low-density amorphous InGaZnO₄ (4.75 g/cm³), O atom (bonded to 1 In, 1 Ga and 1 Zn; 2.68 Å from the defect) at interstitial H (charge -1; as a hydroxyl; nearest metals Ga at 2.4 Å, Zn at 2.6 Å, In at 2.6 Å, Ga at 3.0 Å and Ga at 3.1 Å) by r²SCAN (remark: not checked against measurements; a learned potential made the glass; metals trap two of the electrons, and in HSE06 such forms are almost never as stable as charge +1; includes a lasting rearrangement of the glass; without the cell's charged background, about 0.2 eV higher per unit of positive charge; with the core hole its sign may differ) => initial-state contribution to the O 1s binding energy shift from the average over O atoms in the defect-free film -0.47 eV, initial-state contribution to the O 1s binding energy shift, referenced to the same atom with no defect present 0.14 eV
gas-phase dissociative ionization e⁻ + Ru(NMe2) → Ru⁺ + NMe2 + 2 e⁻ by r2SCAN-D4//ωB97X-D3(BJ) (remark: not checked against measurements; an atom's spin-orbit lowering may be too small) => minimum energy thermochemically required for the reaction at 0 K 9.81 eV